hexagonal La2O3, cobalt substituting for lanthanum (Co_{La}), charge 0, spin 2, about Cs symmetry, nucleus: La with 7 O at 2.33 to 2.76 Å, 3.34 Å from the atom with the most spin, mean of 2 alike; HSE06 hybrid DFT (remark: hardly checked against measurements for such a metal; the isotropic part lacks core polarization); isotropic ¹³⁹La hyperfine coupling a: 6.39 MHz; axial ¹³⁹La hyperfine coupling b (A∥ = a + 2b): 0.94 MHz